First-principles data

We ran HSE06 on BaSr2WO6 (space group #12) (remark: doubtful: it includes the strain energy of another functional's geometry) and found that its mixing enthalpy with respect to C2/m Ba3WO6 and C2/m Sr3WO6 is 55.82 meV per atom.